{"formula": "Ba2CdSbO6", "sg": "Fm-3m, #225", "xc": "DFT (r2SCAN)", "bulk modulus K [GPa]": 98}